First-principles data

HZO (HfZrO₄) (space group Pc, monoclinic), C–Sr complex (CO–SrHf), polar orthorhombic phase, Hf and Zr in alternate (001) planes, charge -2, at a 4-fold site of O, C1 symmetry; DFT-r2SCAN; d(C–O) at the defect: 1.565 angstrom; net integrated spin magnetization: 0 μB